Simulation summary

PBE gives a neutral Ga vacancy in InGaAl2O6 (space group R3) (40-atom cell) a mean outward displacement of first-shell atoms from the defect site of 0.197 Å and a largest displacement magnitude among host-lattice atoms of 0.455 Å. PBEsol predicts that the (11-20) 2H-gallium phosphide surface (9.6 Å slab) has a surface energy of 0.78 J/m2. As measured, GaP (F-43m) has a surface energy of 2.6 J/m² (single crystal, (100) face, indentation bend fracture).